Calculated properties

| compound | case | functional | remark | result |
|---|---|---|---|---|
| amorphous InGaZnO4 of low density (5.53 g/cm³) | O atom (bonded to 2 Ga and 2 Zn at 1.87 to 2.26 Å), defect-free, quenched sample 5 | HSE06 on r2SCAN geometries | such values missed their lab check; a learned potential made the glass | quadrupole coupling C_Q of ¹⁷O -3.74 MHz |
| amorphous In-Ga-Zn oxide (In:Ga:Zn = 1:3:2) | O atom (bonded to 1 Ga and 3 Zn at 1.87 to 1.98 Å), defect-free, quenched sample 1 | r2SCAN with semicore states | such values missed their lab check; a learned potential made the glass | quadrupole coupling C_Q of ¹⁷O 2.12 MHz |
| amorphous In-Zn-O with In:Zn = 1:1 | O atom (bonded to 2 In and 2 Zn; 3.37 Å from the defect) at an O vacancy (charge 0; the missing O was bonded to 2 In and 1 Zn; nearest metals In at 1.7 Å, Zn at 1.7 Å, In at 1.8 Å, Zn at 3.4 Å and Zn at 3.5 Å) | LAK on r2SCAN geometries | such values missed their lab check; a learned potential made the glass | quadrupole coupling C_Q of ¹⁷O 1.62 MHz |
| amorphous Ga-Zn-O with Ga:Zn = 1:5 | O atom (bonded to 1 Ga and 2 Zn at 1.79 to 1.98 Å), quenched structure 2, no defects | HSE06 on r2SCAN geometries | such values missed their lab check; a learned potential made the glass | quadrupole coupling C_Q of ¹⁷O 4.37 MHz |
| amorphous In-Ga-Zn oxide (In:Ga:Zn = 2:1:1) | O atom (bonded to 3 In and 1 Zn; 2.69 Å from the defect) at an O vacancy holding one H (charge +1; as H on metal; the missing O was bonded to 3 In and 1 Zn; nearest metals In at 1.9 Å, In at 2.5 Å, Zn at 2.6 Å, In at 2.7 Å and In at 3.3 Å) | LAK on r2SCAN geometries | such values missed their lab check; a learned potential made the glass; includes a lasting rearrangement of the glass | quadrupole coupling C_Q of ¹⁷O -2.40 MHz |
| amorphous In-Ga-O with In:Ga = 3:1 | O atom (bonded to 4 In; 3.77 Å from the defect) at interstitial H (charge +1; as a hydroxyl; nearest metals In at 2.4 Å, Ga at 2.7 Å, In at 2.7 Å, In at 2.8 Å and In at 2.9 Å) | LAK on r2SCAN geometries | such values missed their lab check; a learned potential made the glass | quadrupole coupling C_Q of ¹⁷O 1.42 MHz |
| amorphous indium gallium zinc oxide with an atomic ratio of In:Ga:Zn = 5:1:3 | O atom (bonded to 2 In and 2 Zn; 3.08 Å from the defect) at interstitial H (charge -1; as H on metal; nearest metals In at 1.8 Å, In at 2.1 Å, Zn at 2.3 Å, In at 3.2 Å and In at 3.3 Å) | LAK on r2SCAN geometries | such values missed their lab check; a learned potential made the glass; usually not the lowest form at this charge; includes a lasting rearrangement of the glass | quadrupole coupling C_Q of ¹⁷O 1.17 MHz |
| amorphous indium gallium zinc oxide with an atomic ratio of In:Ga:Zn = 2:3:1 | O atom (bonded to 1 In and 2 Ga; 3.06 Å from the defect) at an O vacancy (charge +2; the missing O was bonded to 2 Ga and 1 Zn; nearest metals Zn at 1.6 Å, Ga at 2.4 Å, Ga at 2.7 Å, Zn at 3.5 Å and Ga at 3.5 Å) | HSE06 on r2SCAN geometries | such values missed their lab check; a learned potential made the glass; the sign means little, as η is near 1 | quadrupole coupling C_Q of ¹⁷O 4.95 MHz |
| amorphous indium gallium zinc oxide with an atomic ratio of In:Ga:Zn = 3:1:2 | O atom (neighbours Ga at 1.85 Å (which has 3 O), Ga at 1.93 Å (4 O), Zn at 2.02 Å (4 O), Zn at 2.49 Å (5 O); 2.69 Å from the defect) at an O vacancy holding one H (charge +1; as H on metal; the missing O was bonded to 1 In, 1 Ga and 2 Zn; nearest metals Ga at 1.7 Å, In at 2.2 Å, Zn at 2.9 Å, Zn at 3.0 Å and Zn at 3.0 Å) | LAK on r2SCAN geometries | such values missed their lab check; a learned potential made the glass; includes a lasting rearrangement of the glass | quadrupole coupling C_Q of ¹⁷O 4.22 MHz; field-gradient asymmetry η 0.24 |
| amorphous indium gallium zinc oxide with an atomic ratio of In:Ga:Zn = 1:2:1 | O atom (bonded to 4 Zn at 1.88 to 2.33 Å), quenched structure 3, no defects | HSE06 on r2SCAN geometries | such values missed their lab check; a learned potential made the glass | quadrupole coupling C_Q of ¹⁷O 2.53 MHz |
| amorphous In-Zn-O with In:Zn = 5:1 | O atom (bonded to 3 In and 1 Zn; 3.09 Å from the defect) at an O vacancy holding two H (charge +2; as one H on metal and a hydroxyl; the missing O was bonded to 4 In and 1 Zn; nearest metals Zn at 2.0 Å, In at 2.3 Å, In at 2.6 Å, In at 2.7 Å and In at 2.8 Å) | HSE06 on r2SCAN geometries | such values missed their lab check; a learned potential made the glass | quadrupole coupling C_Q of ¹⁷O 2.92 MHz |
| amorphous indium gallium zinc oxide with an atomic ratio of In:Ga:Zn = 4:2:3 | O atom (bonded to 2 In and 1 Zn at 1.90 to 2.10 Å), quenched structure 6, no defects | LAK on r2SCAN geometries | such values missed their lab check; a learned potential made the glass | quadrupole coupling C_Q of ¹⁷O 5.62 MHz |
| amorphous indium gallium zinc oxide with an atomic ratio of In:Ga:Zn = 1:1:2 | O atom (bonded to 1 In, 2 Ga and 1 Zn; 3.08 Å from the defect) at an O vacancy holding one H (charge +1; as H on metal; the missing O was bonded to 1 In and 2 Zn; nearest metals Zn at 1.8 Å, In at 2.0 Å, Zn at 2.8 Å, Zn at 2.9 Å and Zn at 3.0 Å) | r²SCAN | such values missed their lab check; a learned potential made the glass | quadrupole coupling C_Q of ¹⁷O 3.43 MHz; field-gradient asymmetry η 0.68 |
| amorphous indium gallium zinc oxide with an atomic ratio of In:Ga:Zn = 3:1:1 | O atom (bonded to 2 In and 1 Ga at 1.84 to 2.15 Å) (the lower in coupling of 2 such), quenched structure 2, no defects | r²SCAN | such values missed their lab check; a learned potential made the glass | quadrupole coupling C_Q of ¹⁷O -3.51 MHz; field-gradient asymmetry η 0.64 |
| amorphous In-Zn-O with In:Zn = 2:1 | O atom (bonded to 3 In and 1 Zn at 1.90 to 2.28 Å), quenched structure 2, no defects | HSE06 on r2SCAN geometries | such values missed their lab check; a learned potential made the glass | quadrupole coupling C_Q of ¹⁷O -0.85 MHz |
| amorphous indium gallium zinc oxide with an atomic ratio of In:Ga:Zn = 1:4:1 | O atom (bonded to 2 Ga and 1 Zn at 1.81 to 1.89 Å), quenched structure 1, no defects | r2SCAN with semicore states | such values missed their lab check; a learned potential made the glass | quadrupole coupling C_Q of ¹⁷O 5.77 MHz |
| amorphous In-Zn-O with In:Zn = 1:3 | O atom (bonded to 3 In and 1 Zn; 3.70 Å from the defect) at an O vacancy (charge +2; the missing O was bonded to 1 In and 3 Zn; nearest metals Zn at 2.0 Å, Zn at 2.3 Å, In at 2.6 Å, Zn at 2.7 Å and Zn at 3.3 Å) | LAK on r2SCAN geometries | such values missed their lab check; a learned potential made the glass | quadrupole coupling C_Q of ¹⁷O 2.34 MHz |
| amorphous Ga2O3 | O atom (bonded to 3 Ga at 1.82 to 1.92 Å) (the higher in coupling of 2 such), defect-free, quenched sample 2 | LAK on r2SCAN geometries | such values missed their lab check; a learned potential made the glass | quadrupole coupling C_Q of ¹⁷O 4.80 MHz |
| amorphous indium gallium zinc oxide with an atomic ratio of In:Ga:Zn = 2:2:1 | O atom (bonded to 1 In and 2 Ga at 1.85 to 2.11 Å) (the lower in coupling of 2 such), quenched structure 5, no defects | r2SCAN with semicore states | such values missed their lab check; a learned potential made the glass | quadrupole coupling C_Q of ¹⁷O 4.46 MHz |
| amorphous In-Ga-Zn oxide (In:Ga:Zn = 2:1:2) | O atom (bonded to 2 In, 1 Ga and 1 Zn at 1.86 to 2.38 Å), defect-free, quenched sample 1 | r2SCAN with semicore states | such values missed their lab check; a learned potential made the glass; the sign means little, as η is near 1 | quadrupole coupling C_Q of ¹⁷O 2.42 MHz |
| amorphous In-Ga-Zn oxide (In:Ga:Zn = 4:1:1) | O atom (bonded to 2 In and 1 Zn at 1.89 to 2.14 Å), defect-free, quenched sample 4 | LAK on r2SCAN geometries | such values missed their lab check; a learned potential made the glass | quadrupole coupling C_Q of ¹⁷O 3.74 MHz |
| amorphous indium gallium zinc oxide with an atomic ratio of In:Ga:Zn = 10:1:1 | O atom (bonded to 4 In; 1.83 Å from the defect) at interstitial H (charge +1; as a hydroxyl; nearest metals In at 2.6 Å, In at 2.6 Å, In at 3.0 Å, In at 3.1 Å and In at 3.2 Å) | HSE06 on r2SCAN geometries | such values missed their lab check; a learned potential made the glass; includes a lasting rearrangement of the glass | quadrupole coupling C_Q of ¹⁷O 2.07 MHz |